First-principles data

Task: estimate the DFT-r2SCAN result for tetragonal YPdBC [P4/nmm].
Answer: DOS(E_F) 0.19 per eV per atom

Task: estimate the DFT-r2SCAN result for Ba3CaPu2O9 [P-3m1].
Answer: magnetization M 0.00 μB per atom

Task: estimate the r²SCAN+rVV10 result for C15H23NO [C2].
Answer: B/G ratio 1.85, longitudinal elastic wave velocity (v_l) 3.89 km s⁻¹, S-wave velocity V_S 2.18 km s⁻¹, average speed of sound 2.42 km s⁻¹, Debye temp. 356 K and minimum phonon thermal conductivity 1.1 W m-1 K-1

Task: estimate the DFT-r2SCAN result for cubic Sc-Ni-Ir-Al compound ScNiIrAl [F-43m].
Answer: imaginary dielectric function ε_2 (interband only) at 3 eV 11 and imaginary dielectric function ε_2 (interband only) at 5 eV 14

Q: What does r²SCAN+rVV10 give for monoclinic SiBiP [Pc]?
A: The calculated band gap with SOC is 0.00 eV.

Q: What does r²SCAN+U+rVV10 give for monoclinic RbTlMnCl4 (rubidium thallium manganese chloride) [P2_1/m]?
A: The occupied Mn 3d band centre relative to the VBM is -2.38 eV, the electron occupation of the 3p subshell per chlorine atom is 5.6 and the occupied Cl 3p band centre relative to the VBM is -1.82 eV.

Q: What does r²SCAN+rVV10 give for monoclinic Y6PtTe5 (yttrium platinum telluride) [C2/m]?
A: The opaque-surface solar absorptance α_sol is 65 %, the T_lum (film thickness 10 nm) is 57 %, the spectral width of the hyperbolic regime is 0.00 eV and the average interband contribution to Im(ε) in the 800–2500 nm range is 16.

Task: estimate the r²SCAN+rVV10 result for Sn4SeS5 [C2/m].
Answer: cell volume per atom 25.7 Å3/atom

Q: What does DFT-r2SCAN give for monoclinic Ag2CrV2S6 (silver chromium vanadium sulfide) [C2/m]?
A: The cell volume per atom is 19.9 Å3/atom.

Task: estimate the r²SCAN+rVV10 result for tetragonal Y5Sb4S [I4/m].
Answer: CIELAB lightness L* 67, a* (CIELAB colour) -1, color parameter b* 0.00 and CIELAB chroma 1

Task: estimate the DFT-r2SCAN result for orthorhombic Pt2MnSi (platinum manganese silicide) [Cmcm].
Answer: magnetization M 1.05 μB per atom

Q: What does r²SCAN+rVV10 give for KCuUSe3 [Cmcm]?
A: The mean Bader atomic volume of potassium is 21.0 Å^3, the mean Bader atomic volume of copper is 14.5 Å^3, the mean Bader atomic volume of uranium is 20.4 Å^3 and the mean Bader atomic volume of selenium is 33.4 Å^3.

Task: estimate the DFT-r2SCAN result for rhombohedral ordered BaZr0.25Ti0.75O3 [R-3m].
Answer: mean net atomic charge of Ba from Bader analysis 1.60 e, mean net atomic charge of Zr from Bader analysis 2.66 e, mean net atomic charge of Ti from Bader analysis 2.28 e and mean net atomic charge of O from Bader analysis -1.33 e

Task: estimate the r²SCAN+rVV10 result for triclinic C8H6BrNO3 [P-1].
Answer: calculated E_g 2.68 eV

Task: estimate the r²SCAN+U result for Sr2BiNiO6 [P21/c].
Answer: plasma frequency 0.33 eV, root-mean-square Fermi velocity 1.60 ×10⁵ m/s, figure of merit ρ_0λ 765 ×10⁻¹⁶ Ω m², ω_p,min 0.23 eV, maximum Drude plasma frequency 0.48 eV and product of bulk resistivity and mean free path (ρ_0λ) along the optimal axis 404 ×10⁻¹⁶ Ω m²

Q: What does DFT-r2SCAN give for Ca2Au3InGe4 [P-4m2]?
A: The bare intraband plasma frequency ħω_p is 4.23 eV, the smallest principal Drude plasma energy ħω_p is 2.88 eV, the lowest volume plasmon energy E_p is 13.51 eV, the opaque-surface solar absorptance α_sol is 43 %, the T_lum (film thickness 10 nm) is 24 % and the spectral width of the hyperbolic regime is 0.00 eV.

Q: What does r²SCAN+U shifted to the HSE06 gap give for U2(PO4)3 [Cc]?
A: The calculated absorption onset relative to the band gap is 0.18 eV, the photon energy at which the direct absorption coefficient reaches 10 μm⁻¹ is 4.37 eV, the direct optical absorption coefficient α at λ = 589 nm is 4.8 per μm and the ideal solar cell efficiency η (thickness L = 0.5 μm, direct absorption) is 12.7 %.

Task: estimate the DFT-r2SCAN result for MgAg4Sn [Cmmm].
Answer: mean net atomic charge of Mg from Bader analysis 1.58 e, mean net atomic charge of Ag from Bader analysis -0.32 e and mean net atomic charge of Sn from Bader analysis -0.31 e

Q: What does DFT-r2SCAN give for monoclinic SrAg2CrF8 (strontium silver chromium fluoride) [P2/m]?
A: The site-averaged Cr spin moment (incl. induced contributions) is 1.99 μB.

Task: estimate the DFT-r2SCAN result for orthorhombic Ba5Ru2O10 (barium ruthenium oxide) [C222_1].
Answer: ruthenium electric field gradient (V_zz) -1.72 ×10²¹ V/m², asymmetry parameter η of the Ru EFG tensor 0.38, abs(C_Q) for Ru 19.1 MHz and highest ν_NQR(Ru) 5.58 MHz

Q: What does DFT-r2SCAN give for tetragonal ZrTaO4 (zirconium tantalum oxide) [I4_1md]?
A: The calculated slope of the minimum direct gap vs. ln(V/V_0) is 2.47 eV, the logarithmic derivative of the magnetic moment with respect to volume is 0.36 and the bulk modulus under hydrostatic loading is 224 GPa.

Q: What does DFT-r2SCAN give for hexagonal Ba2Zn6Ge3 (barium zinc germanide) [P-62m] (remark: metallic, and in good metals electrons carry most of the heat)?
A: The B/G ratio is 1.63, the longitudinal elastic wave velocity (v_l) is 3.98 km s⁻¹, the S-wave velocity V_S is 2.31 km s⁻¹, the average speed of sound is 2.56 km s⁻¹, the Debye temp. is 275 K and the minimum phonon thermal conductivity is 0.62 W m-1 K-1.

Q: What does DFT-r2SCAN give for tetragonal Mg-Ga-Sn compound Mg4GaSn2 [I4/mmm]?
A: The CIELAB lightness L* is 86, the a* (CIELAB colour) is 1, the color parameter b* is 1 and the CIELAB chroma is 2.

Q: What does DFT-r2SCAN give for rhombohedral Y-Rh-Ir compound YRh2Ir [R-3m]?
A: The Re ε_r at 633 nm wavelength is -11 and the imaginary part of the relative permittivity at 633 nm is 26.

Task: estimate the DFT-r2SCAN result for orthorhombic Sc3RuPt2Ge3 (scandium ruthenium platinum germanide) [Amm2].
Answer: plasma frequency 3.64 eV, root-mean-square Fermi velocity 4.08 ×10⁵ m/s, figure of merit ρ_0λ 16.8 ×10⁻¹⁶ Ω m², ω_p,min 1.78 eV, maximum Drude plasma frequency 5.61 eV and product of bulk resistivity and mean free path (ρ_0λ) along the optimal axis 7.95 ×10⁻¹⁶ Ω m²

Q: What does DFT-r2SCAN give for tetragonal Pd-Ag-Au compound Pd4Ag3Au [I4/mmm]?
A: The Ag–Ag nearest-neighbor distance is 2.83 Å, the minimum silver–gold bond distance d_min is 2.83 Å and the Pd–Pd nearest-neighbor distance is 2.83 Å.

Task: estimate the r²SCAN+U+rVV10 result for monoclinic RbSrMnI5 (rubidium strontium manganese iodide) [C2/c].
Answer: mean Bader atomic volume of rubidium 31.9 Å^3, mean Bader atomic volume of strontium 20.6 Å^3, mean Bader atomic volume of manganese 16.6 Å^3 and mean Bader atomic volume of iodine 58.0 Å^3

Task: estimate the r²SCAN+rVV10 result for C13H14O6 [P-1].
Answer: electron effective mass for density of states calculations 7.3 m0, 300 K effective density of conduction-band states N_C 4.9e+20 per cm³, splitting between the lowest and second-lowest conduction bands 0.04 eV, m_h* 9.0 m0, m_dh* 7.8 m0 and 300 K effective density of valence-band states N_V 5.4e+20 per cm³

Q: What does DFT-r2SCAN give for hexagonal La-Ir-Sn compound La6IrSn2 [P-62m]?
A: The mean Bader atomic volume of lanthanum is 27.8 Å^3, the mean Bader atomic volume of iridium is 35.2 Å^3 and the mean Bader atomic volume of tin is 42.0 Å^3.

Task: estimate the DFT-r2SCAN result for hexagonal Th-Ni-Al compound ThNi2Al3 [P6/mmm].
Answer: mean net atomic charge of Th from Bader analysis 1.60 e, mean net atomic charge of Ni from Bader analysis -1.93 e and mean net atomic charge of Al from Bader analysis 0.75 e

Task: estimate the DFT-r2SCAN result for tetragonal SrSmAlO4 (strontium samarium aluminum oxide) [I4mm].
Answer: enthalpy of formation -3.44 eV/atom

Q: What does DFT-r2SCAN give for monoclinic Au-Zn-Ga compound Au2Zn8Ga [C2/m]?
A: The electron occupation of the 5d subshell per gold atom is 9.8, the centre of gravity of the occupied Au 5d states with respect to the Fermi energy is -5.37 eV, the electron occupation of the 3d subshell per zinc atom is 10, the centre of gravity of the occupied Zn 3d states with respect to the Fermi energy is -7.85 eV, the electron occupation of the 4s subshell per gallium atom is 1.7 and the centre of gravity of the occupied Ga 4s states with respect to the Fermi energy is -6.44 eV.